Computed values

| formula | symmetry | method | average energy required to remove all H2 [eV per molecule] | total releasable H2 content by weight [%] |
|---|---|---|---|---|
| sodium tetrahydrogallate (NaGaH4) | Cmcm | r2SCAN | 0.31 | 4.17 |